DFT results

Within r2SCAN+U, Ca3GaO12ScSi3 (Ia-3) is found to have a density ρ of 3.82 g/cm^3 and an energy relative to the most stable decomposition products of 5 meV/atom.

Within r²SCAN, intermetallic NdPtAl3 (I4mm) is found to have a formation enthalpy of -0.92 eV atom⁻¹.

Within r²SCAN, the (103) face of CaCu2Si2 (calcium copper silicide) (I4/mmm) is found to have a WF of 3.92 eV.

Within r²SCAN, intermetallic Mg2TiRh3 (P-3m1) is found to have a formation enthalpy of -0.73 eV atom⁻¹.

Within derived from HSE06, and from the study of a defect (r2SCAN, against HSE06's band edges, with one trapped carrier's self-interaction removed), a Mg-on-Sc substitution (Mg_Sc) in wolframite-type NbO4Sc is found to have an energy distance of the dopant acceptor level from the valence or conduction band edge, whichever is closer of 0.94 eV.

Within the study of a defect (r2SCAN+rVV10, against HSE06's band edges, with one trapped carrier's self-interaction removed), Ca on In's site in CdInPSe (R3m) is found to have a defect formation energy E_f (EF at midgap, most favorable chemical potentials) of 2.28 eV.

Cr on Si's site in 6H-SiC (P63mc) was studied in r2SCAN, against HSE06's band edges, where its donor level below the CBM equals 2.39 eV, its acceptor level above the VBM equals 2.64 eV, its deepest defect level measured from the nearest band edge equals 0.52 eV, its defect-related photoluminescence (PL) peak energy equals 2.02 eV and its classical barrier for nonradiative carrier capture equals 2.74 eV.

H2Mg4NiO6 (P-3) was studied in r2SCAN+U+rVV10, where its bulk modulus B0 equals 93 GPa.

The (0001) face of Sr2NiSi (strontium nickel silicide) (R3m) was studied in the study of adsorption in the RPA (on RPBE's orbitals and structures), where its RPA energy of CO bound to a single surface atom minus that at its lowest-energy other site equals 0.36 eV.

C16MoSi15 (I-43m) was studied in r²SCAN, where its formation enthalpy equals -0.18 eV atom⁻¹.

Within r²SCAN, the (01-15) face of Nd2Zn2Te (neodymium zinc telluride) (R-3m) (remark: on (01−15), next to Nd and Zn) is found to have a r2SCAN H2* dissociation barrier of 0.20 eV, a r2SCAN H2(g) dissociative chemisorption barrier of 0.072 eV, a r2SCAN dissociative adsorption energy of H2 (adjacent fragments) of -1.57 eV and a r2SCAN transition-state energy for H2 dissociation of 0.07 eV.

Cu2InAlS4 (copper indium aluminum sulfide) (I-4) was studied in derived from HSE06, and from the study of doping limits (r2SCAN, against HSE06's band edges), where its doping-limit window width equals 1.68 eV.

Within r²SCAN, beta-AlCaF5 is found to have a static dielectric constant for point-charge screening of 6.0.

Mn4Co5Ga (P4/mmm) was studied in r²SCAN, where its lowest formation energy of an AB + BA antisite defect pair equals -0.01 eV.

Within r2SCAN+rVV10, LiZnAsO4 (I-4) is found to have an energy of the self-trapped hole level above the valence band maximum of 2.02 eV and a hole self-trapping energy of 0.67 eV.

Ag3AsS4 (Pmn2_1) was studied in r2SCAN+rVV10, where its interband spacing to the next-higher band at the electron band edge equals 0.71 eV, its minimum splitting between the top two valence bands near the VBM equals 0.00 eV, its minimum eigenvalue of the hole effective-mass tensor equals 0.79 m_e, its mh* along the heaviest direction equals 3.28 m_e, its absolute VBM offset between spin channels equals 0.00 eV and its energy separation between the highest and second-highest valence bands at the VBM k-point equals 0.05 eV.

A Sn-on-Bi substitution (Sn_Bi) in Bi3Al5O12 (bismuth aluminum oxide) (Ia-3d) was studied in the study of a defect (r2SCAN, against HSE06's band edges), where its defect formation energy E_f (EF at midgap, most favorable chemical potentials) equals 1.83 eV and its mid-gap defect formation energy minimised over sites and allowed chemical potentials equals 1.83 eV.

the olivine Cd2GeO4 (100) surface was studied in r²SCAN, where its adsorption energy of H2O at a cation site equals -1.00 eV, its adsorption energy of NH3 at a cation site equals -1.20 eV and its cation-site adsorption energy of H2O relative to that of NH3 equals 0.19 eV.

The (010) surface of Na2MnAs2 (Ibam) was studied in PET-MAD, where its MLIP molecular adsorption energy of N2 (MLIP-relaxed structures) equals -0.06 eV.

A neutral O-site vacancy (V_O) in Ba3LaIr2O9 (barium lanthanum iridium oxide) (P6_3/mmc) (O-rich) was studied in r²SCAN, where its E_f equals 3.11 eV.

Within the study of doping limits (r2SCAN, against HSE06's band edges), MgSnSb2 (magnesium tin antimonide) (I-42d) is found to have an n-type dopability limit below the conduction-band minimum (CBM) of -0.08 eV and a p-type doping limit relative to the valence band maximum of 0.17 eV.

AgMg7V8O16 (silver magnesium vanadium oxide) (P-1) was studied in r²SCAN, where its density ρ equals 4.99 g/cm^3, its energy relative to the most stable decomposition products equals 121 meV/atom, its E_coh equals 5.50 eV atom⁻¹ and its DOS at the Fermi level equals 0.27 per eV per atom.

BaCrF5 (barium chromium fluoride) (P2_12_12_1) was studied in r2SCAN+U, where its calculated energy gap equals 4.06 eV.

Within r2SCAN+rVV10, Fe2(C2H10N2)(SO4)2F2·2H2O (P-1) is found to have a mean atomic volume of 8.7 A^3/atom.